DFT results

Formula & Symmetry & System & Theory & Remark & Lowest eigenvalue of the saddle-point elastic dipole tensor relative to the orientation-averaged ground state (positive for lattice expansion) [eV] & Intermediate principal value of the saddle-point elastic dipole tensor relative to the orientation-averaged ground state (positive = expansive) [eV] & Highest principal value of the activation elastic dipole tensor (saddle point minus orientation-averaged ground state, positive for expansion) [eV] \\
\hline
monoclinic ordered Hf$_{0.5}$Zr$_{0.5}$O$_{2}$ & Pc, no. 7 & interstitial Ti (Ti$_\text{i}$) diffusion, an ordered alloy, path: the lowest for long-range travel along one line, charge +2 & DFT (PBEsol) & depends on the cell's size; a change of spin could lower the barrier; a rival form or path lies close; the supercell may bias an open shell's anisotropy; not checked against measurements & -11.5 & -0.2 & 21.6 \\
β-Ga2O3 & C2/m & N migration by the interstitial mechanism, path: the lowest for long-range travel along one line, charge +3 & hybrid DFT (HSE06) & a rival form or path lies close; not checked against measurements & -3.7 & -2.4 & 6.0 \\
2H-AlN & - & interstitial B (B$_\text{i}$) diffusion, path: the lowest for long-range travel within one plane, charge +3 & DFT (r2SCAN) & not checked against measurements & -6.5 & 0.8 & 12.0 \\
Rh & Fm-3m & W migration by the vacancy mechanism, path: the lowest for long-range travel, on Rh's site, paired with a vacancy of Rh & RPBE & a rival form or path lies close; the same calculation in PBEsol missed its lab check & -1.7 & 0.7 & 10.5 \\
beta-Si$_{3}$N$_{4}$ & P6$_{3}$/m, no. 176 & interstitial Cr (Cr$_\text{i}$) diffusion, path: the lowest for long-range travel along one line, charge +1 & DFT (PBEsol) & the supercell may bias an open shell's anisotropy; not checked against measurements & -0.8 & 0.6 & 0.6 \\
baddeleyite-type HfO$_{2}$ & - & interstitial Zr (Zr$_\text{i}$) diffusion, path: the lowest for long-range travel along one line, charge +4 & DFT (r2SCAN) & a rival form or path lies close; not checked against measurements & -5.0 & 9.4 & 16.9 \\
diamond cubic Si & - & diffusion of Si-site Ga via Si vacancies, path: the lowest for long-range travel, charge -1 & hybrid DFT (HSE06) & the same calculation in r2SCAN missed its lab check & -20.3 & -3.8 & -1.5 \\
4H-SiC & - & diffusion of Si-site Se via Si vacancies, path: the lowest for long-range travel within one plane, charge +1 & DFT (r2SCAN) & a rival form or path lies close; the supercell may bias an open shell's anisotropy; not checked against measurements & 7.2 & 10.0 & 25.9 \\
wurtzite GaN & P6$_{3}$mc, no. 186 & interstitial Ag (Ag$_\text{i}$) diffusion, path: the lowest for long-range travel within one plane, charge +1 & DFT (r2SCAN) & a rival form or path lies close; not checked against measurements & -3.3 & 1.2 & 2.9 \\
osbornite (TiN) & - & diffusion of Ti-site Ta via Ti vacancies, path: the lowest for long-range travel & DFT (PBEsol) & not checked against measurements & -1.8 & 5.3 & 31.9 \\
monoclinic ZrO2 & P21/c & He migration by the interstitial mechanism, path: the lowest for long-range travel within one plane, charge 0 & hybrid DFT (HSE06) & not checked against measurements & 1.1 & 7.7 & 10.1 \\
alpha-Al2O3 & R-3c & Cu migration by the interstitial mechanism, path: the lowest for long-range travel within one plane, charge +1 & hybrid DFT (HSE06) & not checked against measurements & 2.5 & 6.0 & 11.3 \\
hexagonal close-packed Ru & - & diffusion of Ru-site Ag via Ru vacancies, path: the lowest for long-range travel & RPBE & a rival form or path lies close; the same calculation in PBEsol missed its lab check & -0.4 & 2.3 & 13.3 \\
fluorite-type CoSi$_{2}$ & Fm-3m, no. 225 & diffusion of Co-site Cu via Co vacancies, path: the lowest for long-range travel & DFT (r2SCAN) & a rival form or path lies close; not checked against measurements & 2.3 & 6.1 & 7.8 \\